First-principles data

bond-breaking step N2H4* → NH2NH* + hydrogen adatom on ruthenium (0001) with a preadsorbed NH density of 5.9 nm⁻², 1.02 nm² cell; harmonic transition-state theory on RPBE//rev-vdW-DF2; log10 of the forward rate constant in s⁻¹ (200 °C) 7.0; log10 of the forward rate constant in s⁻¹ (300 °C) 8.1; log10 of the forward rate constant in s⁻¹ (400 °C) 8.8; log10 of the backward rate constant in s⁻¹ (300 °C, per site at unit coverages) 4.0
*CHC(O)O + *O → *CC(O)O + *OH on Ir(211); harmonic transition-state theory on rev-vdW-DF2 (remark: this method missed its lab check on barriers); log10 of the forward rate constant in s⁻¹ (200 °C, per site at unit coverages) -3.8; log10 of the forward rate constant in s⁻¹ (300 °C, per site at unit coverages) -0.9; log10 of the forward rate constant in s⁻¹ (400 °C, per site at unit coverages) 1.1; log10 of the backward rate constant in s⁻¹ (300 °C, per site at unit coverages) -3.2
elementary step cyclo[CH2CH2CH2CH2CH2CH2]* → cyclo[CH2CH2CH2CH2CH2CH]* + H* on the Mo(321) surface; harmonic transition-state theory on rev-vdW-DF2 (remark: this method missed its lab check on barriers); log10 of the forward rate constant in s⁻¹ (200 °C) 8.2; log10 of the forward rate constant in s⁻¹ (300 °C) 9.0; log10 of the forward rate constant in s⁻¹ (400 °C) 9.6; log10 of the backward rate constant in s⁻¹ (300 °C, per site at unit coverages) 1.4; log10 of the reaction probability per collision from the gas (300 °C) -0.8
CH2NC(CH3)NCH* → CH2NC(CH3)NC* + H* step on the Ni-terminated δ-Ni2Si(100) slab (axes b < a < c); harmonic transition-state theory on r²SCAN+rVV10//rev-vdW-DF2 (remark: the same calculation in rev-vdW-DF2 missed its lab check on barriers); log10 of the forward rate constant in s⁻¹ (200 °C) 8.2; log10 of the forward rate constant in s⁻¹ (300 °C) 9.2; log10 of the forward rate constant in s⁻¹ (400 °C) 9.8; log10 of the backward rate constant in s⁻¹ (300 °C, per site at unit coverages) 9.8
reaction SiH4* → SiH3* + H* on Ni/Si-terminated NiSi(111) precovered with 1.9 (Cp) per nm², 1.54 nm² cell; harmonic transition-state theory on rev-vdW-DF2 (remark: this method missed its lab check on clean surfaces' barriers; the surface itself rearranges); log10 of the forward rate constant in s⁻¹ (200 °C) 10.6; log10 of the forward rate constant in s⁻¹ (300 °C) 10.5; log10 of the forward rate constant in s⁻¹ (400 °C) 10.4; log10 of the backward rate constant in s⁻¹ (300 °C, per site at unit coverages) 1.1; log10 of the reaction probability per collision from the gas (300 °C, if the layer doesn't block it) -1.1
the reaction CH3CH(CH3)NC(CH3)NC(CH3)2O* → CH3CH(CH3)NC(CH3)N* + CH3C(CH3)O* on Cu(111); harmonic transition-state theory on optB88-vdW//rev-vdW-DF2 (remark: the same calculation in rev-vdW-DF2 missed its lab check on barriers); log10 of the forward rate constant in s⁻¹ (200 °C) 5.9; log10 of the forward rate constant in s⁻¹ (300 °C) 7.3; log10 of the forward rate constant in s⁻¹ (400 °C) 8.2; log10 of the backward rate constant in s⁻¹ (300 °C, per site at unit coverages) 6.1
reaction Al(CH3CH(CH3)O)(N(CH3)2)* → Al(N(CH3)2)* + CH3CH(CH3)O* on Al-terminated Al3Ti(110); harmonic transition-state theory on r²SCAN+rVV10//rev-vdW-DF2 (remark: the same calculation in rev-vdW-DF2 missed its lab check on barriers); log10 of the forward rate constant in s⁻¹ (200 °C) 1.0; log10 of the forward rate constant in s⁻¹ (300 °C) 3.1; log10 of the forward rate constant in s⁻¹ (400 °C) 4.5; log10 of the backward rate constant in s⁻¹ (300 °C, per site at unit coverages) 9.2
NO(ad) → N(ad) + O(ad) on PtSi(011) (Si termination, b < a < c); harmonic transition-state theory on r²SCAN+rVV10//rev-vdW-DF2 (remark: the same calculation in rev-vdW-DF2 missed its lab check on barriers); log10 of the forward rate constant in s⁻¹ (200 °C) 8.0; log10 of the forward rate constant in s⁻¹ (300 °C) 9.0; log10 of the forward rate constant in s⁻¹ (400 °C) 9.6